First-principles data

According to a learned potential, amorphous Si64Al30Ti6 oxide has a density (d) of 2.358 g cm⁻³, a total atom concentration of 69.15 atoms/nm³ and an average cation coordination number of 4.087.

At the DFT (r2SCAN) level, amorphous Ti69Zr31 (remark: a learned potential made the glass) shows a mass per unit volume of 5.303 g cm⁻³, an average atomic coordination of 12.0, a mean nearest-neighbour bond distance of 2.989 Å and an E_form of 0.135 eV per atom.

According to r²SCAN+rVV10, amorphous Ta67Ti25Sr8 oxide (remark: a learned potential made the glass) has a mass per unit volume of 6.599 g cm⁻³, a Young's modulus of 84.1 GPa, an average cation coordination number of 5.79, a mean nearest-neighbour bond distance of 2.033 Å and an E_form of -3.12 eV per atom.

According to r²SCAN+rVV10, melt-quenched amorphous Hf0.5Ti0.39Al0.11O1.945 (remark: a learned potential made the glass) has a mass per unit volume of 6.831 g cm⁻³, a Young's modulus of 137 GPa, an average cation coordination number of 5.91, a mean nearest-neighbour bond distance of 2.019 Å and an E_form of -3.51 eV per atom.

At the r²SCAN+rVV10 level, melt-quenched amorphous Hf0.55Lu0.34Al0.11O1.775 (remark: a learned potential made the glass) shows a mass per unit volume of 8.657 g cm⁻³, a Young's modulus of 135 GPa, an average cation coordination number of 6.00, a mean nearest-neighbour bond distance of 2.121 Å and an E_form of -3.70 eV per atom.

At the DFT (r2SCAN) level, a-Co0.78Nb0.15B0.07 (remark: a learned potential made the glass) shows a mass per unit volume of 8.733 g cm⁻³, an average atomic coordination of 12.3, a mean nearest-neighbour bond distance of 2.536 Å and an E_form of 0.0585 eV per atom.

According to r²SCAN+rVV10, melt-quenched amorphous AlHfOxNy (Al:Hf = 57:43, O:N = 77:23) (remark: a learned potential made the glass) has a mass per unit volume of 6.383 g cm⁻³, a Young's modulus of 149 GPa, an average cation coordination number of 5.02, a mean nearest-neighbour bond distance of 1.972 Å and an E_form of -2.93 eV per atom.

At the r²SCAN+rVV10 level, melt-quenched amorphous Si0.58Mg0.22Na0.12P0.08O1.64 (remark: a learned potential made the glass) shows a mass per unit volume of 2.398 g cm⁻³, a Young's modulus of 63.0 GPa, an average cation coordination number of 4.27, a mean nearest-neighbour bond distance of 1.833 Å and an E_form of -2.87 eV per atom.

According to r²SCAN+rVV10, melt-quenched amorphous Hf0.62Si0.19Sc0.13Al0.06O1.905 (remark: a learned potential made the glass) has a mass per unit volume of 7.051 g cm⁻³, a Young's modulus of 135 GPa, an average cation coordination number of 5.72, a mean nearest-neighbour bond distance of 2.024 Å and an E_form of -3.54 eV per atom.

According to r²SCAN+rVV10, melt-quenched amorphous Ge0.32As0.05Se0.63 (remark: a learned potential made the glass) has a mass per unit volume of 4.259 g cm⁻³, a Young's modulus of 17.1 GPa, an average atomic coordination of 2.67, a mean nearest-neighbour bond distance of 2.391 Å and an E_form of -0.179 eV per atom.

At the r²SCAN+rVV10 level, melt-quenched amorphous Hf0.55Zr0.45O2 (remark: a learned potential made the glass) shows a mass per unit volume of 7.589 g cm⁻³, a Young's modulus of 146 GPa, an average cation coordination number of 6.43, a mean nearest-neighbour bond distance of 2.113 Å and an E_form of -3.70 eV per atom.

At the r²SCAN+rVV10 level, melt-quenched amorphous Ta0.63Ti0.37O2.315 (remark: a learned potential made the glass) shows a mass per unit volume of 6.440 g cm⁻³, a Young's modulus of 95.3 GPa, an average cation coordination number of 5.54, a mean nearest-neighbour bond distance of 1.939 Å and an E_form of -3.11 eV per atom.